First-principles data

bare amorphous InGaZnO$_{4}$ substrate, C atom (bonded to 3 H and N; one of 8 alike) of intact adsorbed Ti(NMe2)4, adsorbate coverage of 0.86 per nm² by r²SCAN on r²SCAN+rVV10 geometries (remark: one small patch, and a learned potential made the glass; at best metastable, as a reacted form is lower) => Bader effective charge of carbon in the ground state 0.29 e, Bader charge on C in the core-hole state, including the charge of the hole -0.80 e, screening electrons gained by the adsorbate with the core hole (Bader count, which overstates charge transfer) 0.14, range (max − min) of C 1s shifts over like atoms in the initial-state approximation 0.49 eV